Relaxed structures from a DFT study of Rh on Si's site at the 90° Shockley partial in Si (Fd-3m)

They can include metastable forms and reference structures, such as a clean host or a free molecule. Learned potentials proposed many of the starting structures, and made any amorphous part.

The defect in the dipole's cell (RhSi575, charge +1), relaxed in r2SCAN:
576
Lattice="18.8433 -18.9121 -0.0004 21.0148 18.9121 -0.0003 0 0 15.3992" pbc="T T T"
Si 16.45 -12.986 0.043
Si 23.08 -12.987 0.047
Si 18.667 -12.199 0.039
Si 25.254 -12.15 0.041
Si 11.931 -9.839 0.029
Si 18.639 -9.837 -0.001
Si 9.704 -5.786 0.046
Si 31.819 -2.904 0.039
Si 30.741 3.413 0.049
Si 30.726 5.817 0.035
Si 32.953 6.678 0.042
Si 26.259 9.048 0.004
Si 21.786 9.847 -0.002
Si 28.493 9.859 0.031
Si 15.161 12.17 0.03
Si 21.752 12.209 0.035
Si 17.337 12.999 0.034
Si 23.968 12.995 0.046
Si 21.001 -16.149 0.097
Si 16.546 -15.347 0.08
Si 7.473 -6.654 0.05
Si 9.693 -3.37 0.068
Si 5.063 -2.748 0.106
Si 35.346 2.761 0.089
Si 8.643 2.897 0.13
Si 4.337 3.57 0.101
Si 17.233 15.352 0.079
Si 23.865 15.357 0.087
Si 19.411 16.162 0.09
Si 31.371 -0.633 0.207
Si 37.917 -0.394 0.177
Si 2.469 0.403 0.185
Si 35.647 0.401 0.225
Si 4.728 -0.393 0.257
Si 9.085 0.619 0.533
Si 11.357 0.628 1.425
Si 15.749 -0.394 1.694
Si 24.711 0.383 1.709
Si 13.149 -3.471 1.825
Si 19.904 -3.539 1.833
Si 26.544 -3.485 1.847
Si 15.45 -2.74 1.822
Si 22.141 -2.736 1.828
Si 28.725 -2.567 1.843
Si 22.437 -0.388 1.76
Rh 29.537 -0.37 1.773
Si 18.014 0.394 1.759
Si 18.289 2.743 1.819
Si 24.99 2.733 1.833
Si 11.773 2.911 1.785
Si 20.526 3.546 1.833
Si 27.293 3.458 1.845
Si 13.988 3.598 1.804
Si 14.05 5.938 1.845
Si 15.288 -9.838 1.927
Si 21.957 -9.827 1.922
Si 28.515 -9.794 1.871
Si 17.521 -9.055 1.918
Si 24.157 -9.007 1.914
Si 30.72 -6.775 1.866
Si 17.558 -6.69 1.878
Si 24.198 -6.651 1.88
Si 13.084 -5.852 1.879
Si 19.791 -5.9 1.872
Si 26.412 -5.849 1.864
Si 27.346 5.844 1.891
Si 20.633 5.907 1.871
Si 16.257 6.702 1.866
Si 22.867 6.695 1.882
Si 9.682 6.801 1.863
Si 16.278 9.047 1.905
Si 22.9 9.06 1.919
Si 11.896 9.819 1.869
Si 25.132 9.841 1.931
Si 18.475 9.852 1.916
Si 17.685 -16.138 2.012
Si 19.887 -15.346 2.013
Si 13.078 -13.017 1.973
Si 19.784 -12.986 1.969
Si 15.308 -12.212 1.962
Si 21.985 -12.187 1.964
Si 10.812 -9.022 1.956
Si 10.826 -6.618 1.959
Si 32.899 -5.97 1.953
Si 6.317 -5.887 1.98
Si 32.826 -3.638 2.015
Si 6.241 -3.514 2.018
Si 34.963 -2.763 2.005
Si 8.463 -2.648 2.029
Si 31.928 2.673 2.004
Si 5.433 2.769 2.036
Si 34.165 3.519 2.002
Si 7.564 3.661 2.042
Si 7.503 5.993 1.971
Si 29.596 6.631 1.953
Si 29.608 9.035 1.956
Si 18.436 12.209 1.955
Si 25.107 12.214 1.966
Si 20.636 13 1.964
Si 20.525 15.358 2.006
Si 22.726 16.15 2.018
Si 1.394 -0.402 2.101
Si 34.48 -0.439 2.116
Si 38.996 0.411 2.09
Si 32.119 0.309 2.246
Si 5.797 0.421 2.205
Si 8.08 -0.311 2.392
Si 12.375 -0.304 3.42
Si 27.965 0.197 3.471
Si 14.671 0.407 3.594
Si 29.621 -3.701 3.732
Si 25.407 -2.746 3.743
Si 12.025 -2.645 3.742
Si 19.094 -0.4 3.69
Si 25.692 -0.406 3.66
Si 21.354 0.405 3.694
Si 14.998 2.751 3.721
Si 17.221 3.537 3.746
Si 10.771 3.759 3.735
Si 18.632 -9.843 3.847
Si 25.224 -9.818 3.842
Si 20.848 -9.05 3.84
Si 14.163 -9.049 3.848
Si 27.42 -9.041 3.797
Si 14.195 -6.667 3.809
Si 20.88 -6.692 3.801
Si 27.423 -6.72 3.785
Si 29.63 -6.016 3.771
Si 16.45 -5.901 3.798
Si 23.093 -5.89 3.796
Si 16.553 -3.537 3.754
Si 23.195 -3.538 3.76
Si 18.816 -2.751 3.755
Si 28.382 2.579 3.754
Si 21.617 2.757 3.755
Si 23.879 3.539 3.758
Si 17.324 5.894 3.787
Si 23.976 5.903 3.802
Si 10.776 6.065 3.776
Si 12.995 6.744 3.774
Si 19.539 6.696 3.799
Si 26.23 6.667 3.815
Si 12.995 9.066 3.794
Si 19.57 9.057 3.836
Si 15.194 9.839 3.831
Si 21.786 9.847 3.847
Si 20.999 -16.151 3.945
Si 16.539 -15.355 3.928
Si 16.443 -12.992 3.891
Si 23.078 -12.989 3.895
Si 18.662 -12.205 3.887
Si 25.252 -12.154 3.889
Si 11.924 -9.85 3.879
Si 7.474 -6.655 3.899
Si 9.704 -5.786 3.896
Si 9.694 -3.37 3.917
Si 35.335 2.755 3.934
Si 30.696 3.373 3.904
Si 4.335 3.568 3.949
Si 30.705 5.791 3.889
Si 32.937 6.661 3.894
Si 26.257 9.051 3.852
Si 28.493 9.858 3.881
Si 15.157 12.175 3.872
Si 21.752 12.209 3.884
Si 17.332 13.006 3.881
Si 23.968 12.994 3.895
Si 17.222 15.361 3.929
Si 23.865 15.356 3.935
Si 19.406 16.163 3.931
Si 31.755 -2.873 3.962
Si 5.063 -2.749 3.954
Si 37.881 -0.398 3.991
Si 2.468 0.402 4.031
Si 35.589 0.389 4.03
Si 8.645 2.897 3.979
Si 4.728 -0.394 4.105
Si 31.167 -0.62 4.279
Si 9.088 0.619 4.383
Si 11.36 0.628 5.275
Si 28.95 -0.621 5.374
Si 15.749 -0.394 5.545
Si 22.399 -0.386 5.634
Si 18.015 0.393 5.61
Si 24.647 0.409 5.598
Si 11.775 2.911 5.635
Si 28.517 -9.793 5.719
Si 30.727 -6.767 5.708
Si 17.557 -6.691 5.728
Si 24.156 -6.698 5.727
Si 13.083 -5.853 5.729
Si 19.79 -5.901 5.722
Si 26.359 -5.929 5.707
Si 26.416 -3.594 5.675
Si 13.149 -3.472 5.675
Si 19.899 -3.541 5.687
Si 28.629 -2.913 5.669
Si 15.451 -2.74 5.673
Si 22.134 -2.737 5.682
Si 18.289 2.742 5.669
Si 24.968 2.75 5.691
Si 20.526 3.545 5.683
Si 27.271 3.461 5.685
Si 13.99 3.597 5.654
Si 27.338 5.848 5.735
Si 14.051 5.937 5.694
Si 20.633 5.906 5.72
Si 16.258 6.702 5.715
Si 22.867 6.694 5.73
Si 9.683 6.802 5.713
Si 11.898 9.825 5.713
Si 13.082 -13.016 5.822
Si 19.776 -12.995 5.817
Si 15.309 -12.21 5.811
Si 21.976 -12.202 5.813
Si 15.289 -9.838 5.776
Si 21.94 -9.846 5.771
Si 17.521 -9.055 5.767
Si 10.811 -9.025 5.806
Si 24.136 -9.041 5.763
Si 10.825 -6.619 5.809
Si 32.91 -5.972 5.802
Si 6.318 -5.887 5.829
Si 7.504 5.994 5.82
Si 29.591 6.628 5.805
Si 16.278 9.047 5.751
Si 29.607 9.034 5.806
Si 22.9 9.059 5.767
Si 25.131 9.842 5.78
Si 18.475 9.853 5.763
Si 18.434 12.21 5.8
Si 25.107 12.215 5.815
Si 20.635 13.001 5.812
Si 17.679 -16.144 5.859
Si 19.881 -15.353 5.861
Si 32.845 -3.639 5.868
Si 6.242 -3.514 5.866
Si 34.975 -2.752 5.865
Si 8.464 -2.648 5.878
Si 1.378 -0.404 5.936
Si 38.97 0.404 5.918
Si 31.937 2.668 5.855
Si 5.434 2.769 5.884
Si 34.163 3.523 5.85
Si 7.564 3.662 5.891
Si 20.522 15.36 5.852
Si 22.724 16.15 5.863
Si 34.559 -0.412 5.998
Si 32.261 0.32 6.132
Si 5.8 0.421 6.052
Si 8.081 -0.311 6.241
Si 12.378 -0.303 7.272
Si 28.017 0.318 7.372
Si 14.676 0.408 7.448
Si 25.735 -0.399 7.491
Si 27.418 -9.05 7.648
Si 27.419 -6.731 7.634
Si 29.639 -6.056 7.634
Si 16.451 -5.901 7.648
Si 23.095 -5.888 7.647
Si 29.644 -3.756 7.608
Si 16.553 -3.537 7.606
Si 23.199 -3.531 7.613
Si 18.814 -2.751 7.609
Si 25.42 -2.745 7.597
Si 12.026 -2.645 7.592
Si 19.082 -0.399 7.551
Si 21.334 0.409 7.564
Si 28.389 2.659 7.615
Si 14.999 2.753 7.573
Si 21.609 2.76 7.611
Si 17.224 3.535 7.598
Si 23.869 3.549 7.619
Si 10.77 3.759 7.585
Si 17.326 5.892 7.635
Si 10.776 6.064 7.626
Si 12.994 6.746 7.622
Si 19.541 6.694 7.649
Si 12.995 9.068 7.641
Si 16.448 -12.987 7.741
Si 23.076 -12.993 7.744
Si 18.665 -12.202 7.737
Si 25.251 -12.16 7.739
Si 11.927 -9.846 7.729
Si 18.634 -9.84 7.698
Si 25.221 -9.826 7.693
Si 14.166 -9.046 7.697
Si 20.849 -9.049 7.691
Si 7.474 -6.654 7.75
Si 14.196 -6.665 7.659
Si 20.881 -6.689 7.653
Si 9.704 -5.786 7.745
Si 30.713 5.799 7.741
Si 23.971 5.911 7.656
Si 26.227 6.669 7.665
Si 32.944 6.667 7.743
Si 19.571 9.055 7.684
Si 26.256 9.052 7.701
Si 15.196 9.835 7.679
Si 21.788 9.844 7.697
Si 28.493 9.859 7.73
Si 15.164 12.169 7.72
Si 21.753 12.207 7.732
Si 17.338 13.002 7.731
Si 23.969 12.992 7.744
Si 20.998 -16.152 7.792
Si 16.545 -15.348 7.777
Si 9.694 -3.37 7.767
Si 31.769 -2.884 7.806
Si 5.064 -2.749 7.801
Si 35.345 2.762 7.785
Si 8.644 2.898 7.829
Si 30.719 3.384 7.758
Si 4.335 3.566 7.798
Si 17.235 15.357 7.778
Si 23.866 15.355 7.782
Si 19.413 16.162 7.784
Si 4.724 -0.394 7.947
Si 37.917 -0.394 7.856
Si 2.463 0.4 7.869
Si 35.651 0.403 7.902
Si 31.307 -0.606 8.163
Si 9.085 0.619 8.233
Si 11.357 0.629 9.124
Si 29.073 -0.621 9.191
Si 15.753 -0.394 9.402
Si 24.681 0.406 9.442
Si 26.434 -3.586 9.528
Si 13.15 -3.471 9.526
Si 19.903 -3.539 9.539
Si 28.649 -2.902 9.511
Si 15.453 -2.739 9.525
Si 22.139 -2.735 9.536
Si 22.421 -0.386 9.482
Si 18.019 0.394 9.475
Si 18.291 2.744 9.524
Si 24.976 2.752 9.538
Si 11.773 2.912 9.485
Si 20.528 3.546 9.542
Si 27.273 3.489 9.547
Si 13.987 3.602 9.504
Si 14.047 5.944 9.547
Si 15.292 -9.834 9.627
Si 21.944 -9.842 9.621
Si 28.516 -9.798 9.571
Si 17.524 -9.052 9.618
Si 24.14 -9.037 9.613
Si 30.735 -6.789 9.569
Si 17.559 -6.688 9.579
Si 24.163 -6.692 9.577
Si 32.916 -5.985 9.65
Si 13.085 -5.851 9.579
Si 19.791 -5.899 9.574
Si 26.369 -5.924 9.556
Si 20.634 5.907 9.574
Si 27.339 5.866 9.592
Si 16.258 6.699 9.562
Si 22.868 6.694 9.588
Si 9.682 6.798 9.563
Si 16.281 9.041 9.598
Si 22.899 9.06 9.621
Si 11.901 9.809 9.57
Si 18.477 9.85 9.612
Si 25.133 9.836 9.635
Si 18.44 12.205 9.649
Si 17.688 -16.139 9.708
Si 19.887 -15.349 9.71
Si 13.088 -13.01 9.672
Si 19.781 -12.991 9.667
Si 15.315 -12.205 9.661
Si 21.98 -12.198 9.663
Si 10.813 -9.021 9.655
Si 10.827 -6.617 9.659
Si 6.316 -5.886 9.679
Si 32.86 -3.654 9.71
Si 6.239 -3.513 9.716
Si 34.987 -2.758 9.712
Si 8.462 -2.648 9.727
Si 31.956 2.664 9.71
Si 5.431 2.768 9.735
Si 34.175 3.53 9.701
Si 7.562 3.659 9.741
Si 7.502 5.991 9.671
Si 29.595 6.635 9.656
Si 29.609 9.039 9.656
Si 25.106 12.212 9.667
Si 20.64 12.999 9.661
Si 20.533 15.357 9.7
Si 22.731 16.149 9.713
Si 1.403 -0.402 9.79
Si 39.011 0.412 9.771
Si 34.614 -0.41 9.859
Si 5.79 0.419 9.901
Si 32.334 0.321 10.016
Si 8.075 -0.311 10.089
Si 12.373 -0.303 11.12
Si 28.077 0.319 11.193
Si 25.784 -0.393 11.335
Si 14.667 0.409 11.296
Si 25.438 -2.735 11.448
Si 12.023 -2.645 11.441
Si 19.11 -0.399 11.407
Si 21.378 0.403 11.429
Si 14.996 2.753 11.421
Si 17.22 3.539 11.448
Si 10.769 3.76 11.436
Si 18.638 -9.836 11.548
Si 25.223 -9.823 11.543
Si 14.169 -9.042 11.548
Si 20.854 -9.045 11.541
Si 27.42 -9.047 11.498
Si 14.199 -6.662 11.509
Si 20.888 -6.685 11.504
Si 27.425 -6.727 11.485
Si 29.644 -6.048 11.485
Si 16.455 -5.898 11.5
Si 23.103 -5.882 11.497
Si 29.658 -3.745 11.458
Si 16.558 -3.535 11.457
Si 23.214 -3.524 11.464
Si 18.823 -2.749 11.462
Si 28.406 2.66 11.46
Si 21.623 2.757 11.465
Si 23.886 3.537 11.478
Si 17.323 5.896 11.487
Si 23.978 5.902 11.51
Si 10.774 6.066 11.479
Si 12.992 6.75 11.479
Si 19.539 6.697 11.5
Si 26.234 6.659 11.532
Si 12.993 9.073 11.505
Si 19.57 9.057 11.536
Si 15.2 9.824 11.526
Si 21.786 9.848 11.549
Si 20.998 -16.151 11.646
Si 16.556 -15.342 11.627
Si 16.455 -12.981 11.59
Si 23.077 -12.991 11.595
Si 18.671 -12.197 11.587
Si 25.252 -12.158 11.59
Si 11.93 -9.841 11.579
Si 7.472 -6.653 11.599
Si 9.703 -5.785 11.595
Si 9.692 -3.369 11.617
Si 31.792 -2.893 11.643
Si 35.361 2.767 11.633
Si 30.731 3.395 11.601
Si 4.334 3.567 11.65
Si 30.72 5.807 11.589
Si 32.95 6.674 11.592
Si 26.259 9.046 11.56
Si 28.493 9.86 11.581
Si 15.173 12.153 11.563
Si 21.752 12.21 11.585
Si 17.344 12.996 11.579
Si 23.968 12.994 11.596
Si 17.25 15.349 11.621
Si 23.865 15.357 11.636
Si 19.425 16.16 11.631
Si 5.062 -2.748 11.655
Si 37.96 -0.393 11.703
Si 2.464 0.401 11.731
Si 35.719 0.413 11.739
Si 8.643 2.898 11.679
Si 4.725 -0.393 11.805
Si 31.346 -0.614 12.003
Si 9.082 0.619 12.082
Si 11.355 0.628 12.974
Si 29.122 -0.593 13.053
Si 15.747 -0.393 13.244
Si 22.486 -0.387 13.349
Si 18.012 0.395 13.312
Si 24.785 0.385 13.331
Si 11.772 2.91 13.335
Si 28.516 -9.788 13.425
Si 30.724 -6.751 13.438
Si 17.565 -6.684 13.43
Si 24.172 -6.686 13.427
Si 13.084 -5.851 13.429
Si 19.8 -5.895 13.426
Si 26.377 -5.911 13.405
Si 26.454 -3.573 13.383
Si 13.148 -3.471 13.374
Si 19.917 -3.534 13.391
Si 28.669 -2.876 13.359
Si 15.449 -2.739 13.372
Si 22.159 -2.731 13.391
Si 18.289 2.745 13.37
Si 25.001 2.736 13.398
Si 27.304 3.438 13.42
Si 20.527 3.547 13.387
Si 13.987 3.597 13.354
Si 14.049 5.937 13.396
Si 20.633 5.908 13.422
Si 16.256 6.703 13.417
Si 22.867 6.695 13.435
Si 9.682 6.806 13.416
Si 11.894 9.836 13.431
Si 13.096 -13.001 13.521
Si 19.781 -12.99 13.519
Si 15.322 -12.199 13.51
Si 21.981 -12.196 13.514
Si 15.297 -9.828 13.477
Si 21.947 -9.839 13.472
Si 10.813 -9.021 13.505
Si 17.529 -9.048 13.468
Si 24.144 -9.031 13.463
Si 10.825 -6.617 13.508
Si 32.926 -6.006 13.49
Si 6.316 -5.886 13.53
Si 32.884 -3.688 13.532
Si 35.001 -2.765 13.549
Si 34.188 3.542 13.547
Si 27.354 5.833 13.455
Si 7.504 5.996 13.522
Si 29.598 6.636 13.505
Si 16.278 9.048 13.455
Si 29.608 9.039 13.505
Si 22.9 9.06 13.47
Si 25.132 9.842 13.484
Si 18.476 9.851 13.465
Si 18.438 12.207 13.504
Si 25.106 12.215 13.516
Si 20.637 13.001 13.515
Si 17.685 -16.14 13.563
Si 19.886 -15.348 13.563
Si 6.24 -3.513 13.567
Si 8.462 -2.648 13.578
Si 38.996 0.409 13.643
Si 31.971 2.686 13.551
Si 5.433 2.77 13.586
Si 7.563 3.663 13.592
Si 20.527 15.359 13.557
Si 22.727 16.151 13.569
Si 1.394 -0.401 13.653
Si 34.679 -0.412 13.672
Si 5.795 0.422 13.754
Si 32.439 0.358 13.787
Si 8.077 -0.311 13.941
Si 12.373 -0.304 14.969
Si 14.669 0.407 15.144
Si 19.093 -0.399 15.24
Si 25.936 -0.422 15.229
Si 28.356 0.188 15.246
Si 21.353 0.405 15.248
Si 27.429 -6.703 15.342
Si 16.453 -5.898 15.347
Si 23.111 -5.878 15.349
Si 16.554 -3.535 15.303
Si 23.23 -3.524 15.317
Si 18.816 -2.749 15.305
Si 25.46 -2.736 15.314
Si 12.024 -2.645 15.291
Si 14.997 2.751 15.271
Si 21.619 2.757 15.307
Si 17.221 3.538 15.297
Si 23.883 3.539 15.317
Si 10.77 3.759 15.285
Si 17.324 5.895 15.337
Si 10.775 6.064 15.327
Si 12.994 6.745 15.324
Si 19.539 6.697 15.349
Si 12.995 9.067 15.347
Si 25.228 -9.812 15.395
Si 14.169 -9.041 15.397
Si 20.855 -9.043 15.392
Si 27.423 -9.028 15.352
Si 14.198 -6.661 15.358
Si 20.894 -6.684 15.355
Si 29.63 -5.976 15.355
Si 29.634 -3.647 15.359
Si 28.46 2.604 15.352
Si 23.977 5.903 15.355
Si 26.233 6.663 15.371
Si 19.57 9.057 15.387
Si 15.194 9.836 15.385
